Calculated properties

compound & case & method & remark & activation energy from the adsorbed state [eV] & transition state energy E_TS referenced to the free reactants [eV] & activation energy of the reverse reaction starting from the adsorbed products [eV] \\
\hline
α-SiO2 (cristobalite) (101) functionalized with 4.9 NH2 groups per nm² & etch step (*O)3SiF + HF(g) + HF(g) → (*O)2SiF2 + *OH + HF(g) (HF breaking the Si-O back bond, with a second HF as the proton's relay), computational cell spanning 1.63 nm² in the surface plane & HSE06-D3(BJ)//r2SCAN+rVV10 & r2SCAN+rVV10 missed its lab check on barriers; the surface is metastable, as it has a lower form & 1.49 & 0.24 & 0.49 \\